Simulation summary

Ca$_{2}$Zn$_{2}$S$_{3}$O in Pmm2 | WC (remark: doubtful: the cell and its end members may not have kept one structure) | energy of mixing from CaZnO2 and CaZnS2 in the Pmmn structure: 113.1 meV/atom
CaZnSO in Pmm2 | GGA-PBEsol (remark: doubtful: the cell and its end members may not have kept one structure) | energy of mixing from CaZnO2 and CaZnS2 in the Pmmn structure: 193.7 meV/atom